- monoclinic Hf1 N1 Zr4 (C2/c), C interstitial: r2SCAN meta-GGA binding energy of a single interstitial C atom 1.91 eV, V(host + one C atom) − V(host) 5.5 Å^3, difference in total cell magnetic moment (with minus without one interstitial C atom) 0.00 μ_B
- hexagonal Cu15 Ni1 (P-6m2), C interstitial: r2SCAN meta-GGA binding energy of a single interstitial C atom -1.80 eV, V(host + one C atom) − V(host) 9.1 Å^3, difference in total cell magnetic moment (with minus without one interstitial C atom) 0.00 μ_B